Within LAK on r2SCAN geometries, a Ga atom (bonded to 4 O; 3.50 Å from the defect) at an O vacancy (charge 0; the missing O was bonded to 3 In and 1 Ga; nearest metals In at 1.5 Å, In at 2.1 Å, Ga at 2.5 Å, In at 2.8 Å and Ga at 3.5 Å) in amorphous InGaZnO$_4$ (a-InGaZnO$_4$) (remark: such values missed their lab check; a learned potential made the glass) is found to have a quadrupole coupling C_Q of ⁷¹Ga of -8.6 MHz.